Simulation summary

## Cu4Al in P213
r2SCAN meta-GGA results
temperature coefficient of resistance (TCR) at room temperature: 0.36 % per K
ρ(77 K): 2.8 μΩ·cm
300 K resistivity of a 8 nm line along the most conductive of the three axes: 37 μΩ·cm
current-weighted carrier mean free path ℓ (300 K): 12 nm
Drude lifetime τ<sub>D</sub> at room temperature: 18 fs
Wiedemann–Franz electronic thermal conductivity at room temperature: 43 W/(m·K)

## Nd<sub>3</sub>SbO<sub>7</sub> in Cmcm, No. 63
HSE06 hybrid DFT results
ε<sub>inf</sub>: 3.93
RI: 1.98
birefringence δ: 0.024
below-gap reflectance: 0.109
electronic polarizability: 18.7 Å³ per formula unit